rev-vdW-DF2 run on dissociation of adsorbed SiH3SiH2SiH2 into adsorbed SiH3SiH2 and SiH2 on the (110) surface of tetragonal MoSi2, Mo/Si-terminated finished: Si-Si distance in the transition state (breaking bond) = 3.39 Å, magnitude of the transition state's imaginary frequency (rigid slab) = 111 cm-1, net Bader charge on the adsorbate in the transition state = -0.71 e, zero-point correction to the forward barrier = -0.03 eV